Calculated properties

- amorphous InGaZnO4, In atom (bonded to 6 O; 3.54 Å from the defect) at interstitial H (charge -1; as a hydroxyl; nearest metals Zn at 2.4 Å, Ga at 2.6 Å, In at 2.6 Å, In at 2.9 Å and Zn at 3.2 Å): LAK on r2SCAN geometries (remark: such values missed their lab check, which had only other elements; a learned potential made the glass; it may ionize in a larger cell; metals trap two of the electrons, and in HSE06 such forms are almost never as stable as charge +1; includes a lasting rearrangement of the glass) indium-115 quadrupolar coupling C_Q -154 MHz